At the transition-state theory on optB88-vdW//r²SCAN+rVV10 level, the reaction O-H* + Hf(MeCp)2Me2 → O-Hf(MeCp)2Me* + CH4 (Hf(MeCp)2Me2 = dimethylbis(methylcyclopentadienyl)hafnium) at a full inhibitor layer of (dimethylamino)trimethylsilane (bound by SiMe3(NMe2) + H* → SiC3H9* + C2H7N; 2.5 per nm²) on a-HfO2 slab with 6.7 surface OH per nm² (1.19 nm² surface unit cell, gas-phase pressure of 10 Pa) (remark: not checked against measurements; a surface atom is drawn up, over an unknown barrier; an unconfirmed saddle; one patch of a glass that a learned potential made; with estimated vibrations) shows a log10 of the net rate per site in s⁻¹ at 150 °C, for this reaction in the absence of competing ones of -18.1, a log10 of the net rate per site in s⁻¹ at 250 °C, for this reaction in the absence of competing ones of -15.3 and a log10 of the net rate per site in s⁻¹ at 350 °C, for this reaction in the absence of competing ones of -13.3.
At the transition-state theory on rev-vdW-DF2//r²SCAN+rVV10 level, the reaction [C2H3O2]* + Mo(cht)(CO)3 → [C2H3O2]Mo(cht)(CO)2* + CO (Mo(cht)(CO)3 = tricarbonyl(cycloheptatriene)molybdenum) at a full inhibitor layer of acetic acid (bound by AcOH + NH2* → C2H3O2* + NH3; 4.3 per nm²) on NH2/NH-terminated amorphous Si3N4 (4.3 NH2/nm², 4.3 NH/nm²) (1.16 nm² surface unit cell, gas-phase pressure of 10 Pa) (remark: not checked against measurements; an unconfirmed saddle; its edge-sharing tetrahedra may be unusually reactive; one patch of a glass that a learned potential made; the slab has a lower form; with estimated vibrations) shows a log10 of the net rate per site in s⁻¹ at 150 °C, for this reaction in the absence of competing ones of -14.5, a log10 of the net rate per site in s⁻¹ at 250 °C, for this reaction in the absence of competing ones of -11.9 and a log10 of the net rate per site in s⁻¹ at 350 °C, for this reaction in the absence of competing ones of -10.2.
At the transition-state theory on rev-vdW-DF2//r²SCAN+rVV10 level, the reaction HfCl4 → HfCl3* + Cl* at a full inhibitor layer of benzotriazole (bound by benzotriazole → C6H5N3*; 1.9 per nm²) on clean Ru(0001) (1.57 nm² surface unit cell, gas-phase pressure of 10 Pa) (remark: not checked against measurements; the product can fall back, so it assumes a further step that takes 1 s; with estimated vibrations) shows a log10 of the net rate per site in s⁻¹ at 150 °C, for this reaction in the absence of competing ones of -1.5, a log10 of the net rate per site in s⁻¹ at 250 °C, for this reaction in the absence of competing ones of -1.1 and a log10 of the net rate per site in s⁻¹ at 350 °C, for this reaction in the absence of competing ones of -0.8.
At the transition-state theory on optB88-vdW//r²SCAN+rVV10 level, the reaction O-H* + MoCl5 → O-MoCl4* + HCl at a full inhibitor layer of bis(dimethylamino)dimethylsilane (bound by SiMe2(NMe2)2 + H* → SiC4H12N* + C2H7N; 0.7 per nm²) on methylated amorphous SiO2 (a model of SiOCH), with 2.8 Si-CH3 and 1.4 OH per nm² (1.45 nm² cell, gas at 10 Pa) (remark: not checked against measurements; its electronic state is in doubt; one patch of a glass that a learned potential made; the adsorbed precursor is ionized, so this holds only at about one per cell; the slab may have a lower form; with estimated vibrations) shows a log10 of the net rate per site in s⁻¹ at 250 °C, for this reaction in the absence of competing ones of -13.6, a log10 of the net rate per site in s⁻¹ at 400 °C, for this reaction in the absence of competing ones of -10.8 and a log10 of the net rate per site in s⁻¹ at 550 °C, for this reaction in the absence of competing ones of -8.9.